First-principles data

indium zinc oxide (amorphous, 1 In per 2 Zn), O atom (bonded to 2 In and 2 Zn; 3.41 Å from the defect) at an O vacancy with one H 2.4 Å away (charge -1; as H on metal; the missing O was bonded to 2 In and 2 Zn; the metals nearest to the vacant site are In at 1.8 Å, Zn at 2.2 Å, In at 2.4 Å, Zn at 2.4 Å and Zn at 3.5 Å) by r2SCAN (remark: such values missed their lab check; a learned potential made the glass; it may ionize in a larger cell; metals trap two of the electrons, and in HSE06 such forms are almost never as stable as charge +1) → C_Q (e²qQ/h) of ¹⁷O 2.37 MHz, EFG asymmetry parameter η 0.86